DFT results

Crystal, System, Method, Remark, Result
Sn(NMe2)4 adsorbed on bare Pd(111), "coverage 0.95 per nm², intact", vdW-DF2, "the same calculation in r2SCAN+rVV10 missed its lab check; partly dissociated, with a bond stretched by over 18%", "electronic adsorption energy ΔE_ads, exothermic negative -2.53 eV"
ScI3 adsorbed on Al/Sc-terminated Al3Sc(111) precovered with 8.6 CH3 per nm², 1.16 nm² cell, RPBE//rev-vdW-DF2, the same calculation in rev-vdW-DF2 missed its lab check on clean surfaces, adsorbate binding energy (negative = attractive) -0.48 eV